| crystal | system | method | remark | result |
|---|---|---|---|---|
| pristine surface of amorphous InGaZnO$_4$ | surface O atom (bonded to Ga, In and Zn; 2.5 Å below the adsorbate-free surface's top heavy atom) beside reacted ZnMe2 (split into CH3Zn (on O) and CH3 (on In)), at a coverage of 0.86/nm² | PBEsol ΔSCF on r2SCAN+rVV10 geometries | its lab check passed, but had no case like this; one small patch, and a learned potential made the glass; other products may be lower | BE(O 1s) relative to E$_{vac}$ of the surface prior to adsorption (single-line experimental calibration) 536.09 eV; O 1s CLS relative to the substrate component 0.01 eV |
| hydroxylated α-Al2O3(0001), with 15.3 bridging OH per nm² | surface O atom (bonded to H and 2 Al, and to Ga of the adsorbate; donating 2 H bonds to O; 0.1 Å above the adsorbate-free surface's top heavy atom) beside intact adsorbed GaMe3, coverage 0.73 per nm² | PBEsol ΔSCF on r2SCAN+rVV10 geometries | its lab check passed, but had no case like this | BE(O 1s) relative to E$_{vac}$ of the surface prior to adsorption (single-line experimental calibration) 536.02 eV; O 1s CLS relative to the substrate component 1.68 eV |
| α-cristobalite SiO$_2$ (101) with silanol number α$_{OH}$ = 4.9 nm⁻² (single silanols) | surface O atom (bonded to H and Si, and to Hf of the adsorbate; donating an H bond to O; 0.1 Å below the adsorbate-free surface's top heavy atom) beside intact adsorbed HfBr4, at a coverage of 0.61/nm² | PBEsol ΔSCF on r2SCAN+rVV10 geometries | its lab check passed, but had no case like this | BE(O 1s) relative to E$_{vac}$ of the surface prior to adsorption (single-line experimental calibration) 539.22 eV; O 1s CLS relative to the substrate component 1.28 eV |
| bare NiAl(110) | O atom (in CO; bonded to C) of reacted Mo(CO)6 (split into C5MoO5 (on Al and Ni) and CO (on Ni)), coverage 1.08 per nm² | RPBE ΔSCF on r2SCAN+rVV10 geometries | its lab check passed, but had no case like this; other products may be lower | O 1s XPS peak position on a Fermi-referenced binding-energy scale calibrated with one measured line 532.29 eV |
| hydroxylated bixbyite In2O3(111), with 3.4 bridging OH per nm² | surface O atom (bonded to 2 In, and to Hf of the adsorbate; 0.3 Å below the adsorbate-free surface's top heavy atom) beside the adsorbed product of the step O-H* + HfCl4 → O-HfCl3* + HCl, coverage 0.56 per nm² | r2SCAN ΔSCF on r2SCAN+rVV10 geometries | its lab check passed, but had no case like this; the product may have lower forms | BE(O 1s) relative to E$_{vac}$ of the surface prior to adsorption (single-line experimental calibration) 534.74 eV; O 1s CLS relative to the substrate component 0.87 eV; initial-state part of BE(O 1s) − BE(substrate O 1s) 0.61 eV; final-state relaxation term in BE(O 1s) − BE(substrate O 1s) 0.26 eV |
| bare Co(0001) slab | O atom (bonded to H and C) of intact adsorbed acetic acid, at a coverage of 1.19/nm² | PBEsol ΔSCF on r2SCAN+rVV10 geometries | - | O 1s XPS peak position on a Fermi-referenced binding-energy scale calibrated with one measured line 533.62 eV |
| hydroxylated wurtzite ZnO(0001), with 5.6 bridging OH per nm² | surface O atom (bonded to H and 2 Zn; accepting an H bond from O; 0.2 Å above the adsorbate-free surface's top heavy atom; one of 2 alike) beside reacted InMe3 (split into C2H6In (on O) and CH3 (on Zn)), coverage 0.92 per nm² | PBEsol ΔSCF on r2SCAN+rVV10 geometries | its lab check passed, but had no case like this; the slab has an unscreened polarization field; the slab's own field lowers the top's lines by roughly 0.2 eV against the substrate's; other products may be lower | BE(O 1s) relative to E$_{vac}$ of the surface prior to adsorption (single-line experimental calibration) 534.63 eV; O 1s CLS relative to the substrate component 1.11 eV |
| hydroxyl-covered monoclinic ZrO$_2$($\bar{1}$11) with a bridging OH density of 4.5 × 10¹⁴ cm⁻² | O atom (bonded to H and C, and to Zr of the surface; donating an H bond to O) of intact adsorbed acetylacetone (enol), at a coverage of 0.75/nm² | HSE06 ΔSCF on r2SCAN+rVV10 geometries | its lab check passed, but had no case like this; at best metastable, as a reacted form is lower; a bond of the surface opens | BE(O 1s) relative to E$_{vac}$ of the surface prior to adsorption (single-line experimental calibration) 537.67 eV; O 1s CLS relative to the substrate component 3.03 eV |
| p(2×1)-O/Mo(110) (0.5 ML, threefold hollow) | surface O atom (bonded to 2 Mo, and to Si of the adsorbate; 0.5 Å above the adsorbate-free surface's top heavy atom) beside reacted Si(OEt)4 (split into C6H15O3Si (on Mo and O) and C2H5O (on Mo)), at a coverage of 0.89/nm² | PBEsol ΔSCF on r2SCAN+rVV10 geometries | its lab check passed, but had no case like this; other products may be lower | O 1s XPS peak position on a Fermi-referenced binding-energy scale calibrated with one measured line 531.40 eV |
| hydroxylated monoclinic HfO2(-111), with 2.3 terminal OH and 2.3 bridging OH per nm² | surface O atom (bonded to 3 Hf, and to Hf of the adsorbate; 1.3 Å below the adsorbate-free surface's top heavy atom) beside intact adsorbed HfF4, coverage 0.76 per nm² | r2SCAN ΔSCF on r2SCAN+rVV10 geometries | its lab check passed, but had no case like this | BE(O 1s) relative to E$_{vac}$ of the surface prior to adsorption (single-line experimental calibration) 535.28 eV; O 1s CLS relative to the substrate component 0.08 eV; initial-state part of BE(O 1s) − BE(substrate O 1s) -0.13 eV; final-state relaxation term in BE(O 1s) − BE(substrate O 1s) 0.21 eV |
| 0.25 ML O(hcp)/Ru(0001)-(2×2) | surface O atom (bonded to 3 Ru, and to Si of the adsorbate; 0.4 Å above the adsorbate-free surface's top heavy atom) beside the adsorbed product of the step SiMe3(NMe2) → SiMe3* + NMe2*, at a coverage of 0.99/nm² | r2SCAN ΔSCF on r2SCAN+rVV10 geometries | its lab check passed, but had no case like this; the product may have lower forms | O 1s XPS peak position on a Fermi-referenced binding-energy scale calibrated with one measured line 530.75 eV |
| TiN(001)/monoclinic HfO$_2$(010)/TiN(001) capacitor with excess oxygen (7.5 atoms/nm²) | mean line of the regular O atoms 3 to 5.5 Å from the metal in the monoclinic HfO2(010) in a stack | r2SCAN ΔSCF | one small model of the interface; the oxide's binding energies are probably too high | Fermi-level-referenced O 1s binding energy (calibrated with one measured line) 530.64 eV |
| clean MgO(100) surface | surface O atom (bonded to 4 Mg, and to Ti of the adsorbate; 0.5 Å above the adsorbate-free surface's top heavy atom) beside intact adsorbed TiCl4, at a coverage of 0.71/nm² | r2SCAN ΔSCF on r2SCAN+rVV10 geometries | its lab check passed, but had no case like this; a bond of the surface opens | BE(O 1s) relative to E$_{vac}$ of the surface prior to adsorption (single-line experimental calibration) 535.91 eV; O 1s CLS relative to the substrate component 2.04 eV; initial-state part of BE(O 1s) − BE(substrate O 1s) 2.82 eV; final-state relaxation term in BE(O 1s) − BE(substrate O 1s) -0.78 eV |
| TiN(001)/monoclinic ZrO$_2$(010)/TiN(001) capacitor with excess oxygen (5.5 atoms/nm²) | O atom (bonded to 1 Ti at 1.78 Å and 1 Zr at 2.04 Å with an angle of 149°; 2.0 Å from the defect's centre; 2.0 Å into the monoclinic ZrO2(010) from the electrode's outer plane) at a Ti vacancy (in the electrode's outer plane) in a stack | r2SCAN ΔSCF | atoms' shifts narrowly missed their lab check; one small model of the interface; includes a wider rearrangement of the stack; atoms move off their sites; the oxide's binding energies are probably too high | Fermi-level-referenced O 1s binding energy (calibrated with one measured line) 530.20 eV |
| amorphous InGaZn$_4$O$_7$ capped with amorphous HfO$_2$ | mean line of the regular O atoms inside the amorphous HfO2 in a stack | r2SCAN ΔSCF on HSE06 geometries | one small model of the interface; includes this model's interface dipole | binding energy (BE) of oxygen 1s electrons referred to the top of the valence band of amorphous InGaZn$_4$O$_7$, calibrated using one measured line 528.18 eV |
| OH-terminated 4H-SiC(0001) (one OH per surface Si atom) | surface O atom (bonded to H and Si, and to Hf of the adsorbate; donating an H bond to O; level with the adsorbate-free surface's top heavy atom; one of 3 alike) beside intact adsorbed HfI4, at a coverage of 1.02/nm² | r2SCAN ΔSCF on r2SCAN+rVV10 geometries | its lab check passed, but had no case like this; an idealized termination | BE(O 1s) relative to E$_{vac}$ of the surface prior to adsorption (single-line experimental calibration) 537.27 eV |